{"formula": "clean Al(111) single-crystal surface", "case": "ordered monolayer of the phosphonic acid C6H2F5O3P (R-PO(OH)2 → RPO3H* + ½ H2, R = pentafluorophenyl), molecules packed at 3.63 per nm², 2 to a cell", "xc": "rev-vdW-DF2", "remark": "not checked against measurements", "work function of the uncoated surface [eV]": 4.24}